Calculated properties

Q: What does DFT (LDA) give for a neutral silicon-on-germanium antisite defect in Ge₃Si₃N₈ (No. 174) (42-atom supercell)?
A: The calculated maximum bandgap in the neighbourhood of the Fermi energy is 3.418 eV and the calculated E_gap (HOMO-LUMO) is 3.418 eV.